{"compound": "zirconium atom replacing sulfur in a free-standing 2H-MoS2 monolayer", "method": "dielectric-dependent range-separated hybrid r2SCAN", "preferred charge state when the Fermi level lies at the middle of the band gap [e]": 0.00, "highest stable charge state [e]": 1, "most negative thermodynamically stable charge [e]": 0.00}